{"compound": "2H-AlN", "system": "K_Al center, charge state -2", "method": "r2SCAN meta-GGA", "off-centre shift of potassium relative to the lattice site [Å]": 0.17}